Task: estimate the DFT-r2SCAN result for AlBeAsTe [No. 31].
Answer: high-frequency dielectric constant ε∞ (r2SCAN) 7.62

Task: estimate the DFT-r2SCAN result for Al2MgSiN4 [No. 4].
Answer: high-frequency dielectric constant ε∞ (r2SCAN) 4.15

Q: What does DFT-r2SCAN give for InAsS4 [No. 82]?
A: The high-frequency dielectric constant ε∞ (r2SCAN) is 5.52.

Task: estimate the DFT-r2SCAN result for VAlO4 [No. 35].
Answer: high-frequency dielectric constant ε∞ (r2SCAN) 5.32

Task: estimate the DFT-r2SCAN result for CsCu3Se2 [C2/m].
Answer: high-frequency dielectric constant ε∞ (r2SCAN) 8.03

Task: estimate the DFT-r2SCAN result for Pt2Fe6YbBaSb24 [No. 148].
Answer: high-frequency dielectric constant ε∞ (r2SCAN) 28.92

Task: estimate the DFT-r2SCAN result for BeB2O4 [No. 14].
Answer: high-frequency dielectric constant ε∞ (r2SCAN) 2.93

Q: What does DFT-r2SCAN give for BeCs2GeTe4 [No. 9]?
A: The high-frequency dielectric constant ε∞ (r2SCAN) is 6.04.

Q: What does DFT-r2SCAN give for Zn2SrF6 [No. 162]?
A: The high-frequency dielectric constant ε∞ (r2SCAN) is 2.18.

Task: estimate the DFT-r2SCAN result for AlTlSe3 [No. 9].
Answer: high-frequency dielectric constant ε∞ (r2SCAN) 8.20

Task: estimate the DFT-r2SCAN result for Sr6ScAl(BO3)6 [R-3].
Answer: high-frequency dielectric constant ε∞ (r2SCAN) 3.07

Q: What does DFT-r2SCAN give for ZnSiAs2 [No. 112]?
A: The high-frequency dielectric constant ε∞ (r2SCAN) is 11.19.
Measurements on ZnSiAs2 (I-42d) find an electronic permittivity of 10.475 (along c).

Task: estimate the DFT-r2SCAN result for MgAs2O6 [No. 162].
Answer: high-frequency dielectric constant ε∞ (r2SCAN) 3.45

Task: estimate the DFT-r2SCAN result for CsTiWO8As [No. 143].
Answer: high-frequency dielectric constant ε∞ (r2SCAN) 3.23

Q: What does DFT-r2SCAN give for ZnGaPS [R3m]?
A: The high-frequency dielectric constant ε∞ (r2SCAN) is 7.25.

Q: What does DFT-r2SCAN give for NbBiO4 [No. 15]?
A: The high-frequency dielectric constant ε∞ (r2SCAN) is 6.20.

Task: estimate the DFT-r2SCAN result for La8LuSc5Al2O24 [P-1].
Answer: high-frequency dielectric constant ε∞ (r2SCAN) 4.55

Q: What does DFT-r2SCAN give for chalcopyrite ZnSiP2?
A: The high-frequency dielectric constant ε∞ (r2SCAN) is 9.49.
Measurements on it find an electronic permittivity of 9.4 (in the basal plane).

Task: estimate the DFT-r2SCAN result for In6Ga2SeS7 [Pm].
Answer: high-frequency dielectric constant ε∞ (r2SCAN) 8.34

Q: What does DFT-r2SCAN give for Hf2CN4 [No. 164]?
A: The high-frequency dielectric constant ε∞ (r2SCAN) is 5.95.

Task: estimate the DFT-r2SCAN result for Al3LiSiAs2 [No. 156].
Answer: high-frequency dielectric constant ε∞ (r2SCAN) 9.83

Q: What does DFT-r2SCAN give for sillimanite (Al2SiO5)?
A: The high-frequency dielectric constant ε∞ (r2SCAN) is 2.74.

Task: estimate the DFT-r2SCAN result for GaN [No. 160].
Answer: high-frequency dielectric constant ε∞ (r2SCAN) 5.48
When GaN (wurtzite, P63mc) is measured, the electronic permittivity is 5.35 (high-frequency).

Q: What does DFT-r2SCAN give for HgPbSe2 [No. 156]?
A: The high-frequency dielectric constant ε∞ (r2SCAN) is 11.99.

Task: estimate the DFT-r2SCAN result for ZnLiP [No. 216].
Answer: high-frequency dielectric constant ε∞ (r2SCAN) 8.75

Task: estimate the DFT-r2SCAN result for 2H-SiC [P63mc].
Answer: high-frequency dielectric constant ε∞ (r2SCAN) 6.58
When SiC (P63mc) is measured, the electronic permittivity is 6.51 (2H, in the basal plane).

Task: estimate the DFT-r2SCAN result for SrCsH3 [No. 221].
Answer: high-frequency dielectric constant ε∞ (r2SCAN) 3.06

Q: What does DFT-r2SCAN give for TiSnO4 [Cmmm]?
A: The high-frequency dielectric constant ε∞ (r2SCAN) is 5.24.

Task: estimate the DFT-r2SCAN result for Ga4GeO4 [No. 82].
Answer: high-frequency dielectric constant ε∞ (r2SCAN) 5.57

Task: estimate the DFT-r2SCAN result for ScCuSi2As4 [I-4].
Answer: high-frequency dielectric constant ε∞ (r2SCAN) 12.60

Q: What does DFT-r2SCAN give for ordered Mg0.4Hg0.2Zn0.4Se [No. 119]?
A: The high-frequency dielectric constant ε∞ (r2SCAN) is 6.04.

Task: estimate the DFT-r2SCAN result for TiSc4O8 [No. 38].
Answer: high-frequency dielectric constant ε∞ (r2SCAN) 4.19